HSE06 on r2SCAN geometries predicts that an O atom (bonded to 1 In and 3 Zn; 2.58 Å from the defect) at an O vacancy holding one H (charge -1; as H on metal; the missing O was bonded to 1 Ga and 2 Zn; nearest metals Ga at 1.6 Å, Zn at 2.4 Å, Zn at 2.8 Å, Zn at 3.3 Å and Ga at 3.3 Å) in low-density amorphous InGaZnO4 (5.53 g/cm³) (remark: such values missed their lab check; a learned potential made the glass; metals trap two of the electrons, and in HSE06 such forms are almost never as stable as charge +1; the sign means little, as η is near 1) has a ¹⁷O C_Q of -3.86 MHz.
HSE06 on r2SCAN geometries predicts that an O atom (bonded to 2 In and 1 Ga; 2.32 Å from the defect) at interstitial H (charge -1; as H on metal; nearest metals In at 1.8 Å, In at 2.0 Å, Ga at 2.1 Å, In at 2.6 Å and In at 3.5 Å) in amorphous In-Ga-Zn oxide (In:Ga:Zn = 4:2:3) (remark: such values missed their lab check; a learned potential made the glass; usually not the lowest form at this charge) has a ¹⁷O C_Q of 4.35 MHz.
HSE06 on r2SCAN geometries gives an O atom (bonded to 4 In; 3.80 Å from the defect) at interstitial H (charge +1; as a hydroxyl; nearest metals In at 2.7 Å, In at 2.8 Å, In at 2.8 Å, Ga at 3.0 Å and In at 3.2 Å) in a-InGaO (In:Ga = 3:1) (remark: such values missed their lab check; a learned potential made the glass; includes a lasting rearrangement of the glass) a ¹⁷O C_Q of 2.35 MHz.